Q: What does RPBE give for an O vacancy near the interface of SiO2 on the polar faces of 4H-SiC (model 3) (0.6 Å into the amorphous SiO2 from interface 2, the C face, (000-1), of 4H-SiC against SiO2, total charge 0, reaction: Si-C + H2O → Si-OH + H-C) (remark: one path at one site in one model; the bonds that change differ from those named; may include a change elsewhere in the stack; not checked against measurements)?
A: The ΔE‡ (forward) is 3.08 eV, the activation energy of the reverse reaction is 3.18 eV and the E$_{FS}$ − E$_{IS}$ is -0.09 eV.

Task: estimate the r2SCAN+rVV10 result for a Si dangling bond (three O back bonds) near the SiO$_{2}$/Si(001) interface (model 3) (3.6 Å into the amorphous SiO2 from interface 2, total charge 0, reaction: Si-H + H2O → Si-OH + H2) (remark: one path at one site in one model; not checked against measurements).
Answer: ΔE‡ (forward) 1.50 eV, activation energy of the reverse reaction 2.19 eV and E$_{FS}$ − E$_{IS}$ -0.68 eV